| Formula | Symmetry | Method | Remark | Formation energy referenced to the C2/m phases of Sc₃S₄ and Lu₃S₄ [meV per atom] |
|---|---|---|---|---|
| LuSc₂S₄ | No. 12 | BEEF-vdW | doubtful: it includes the strain energy of another functional's geometry | -1.928 |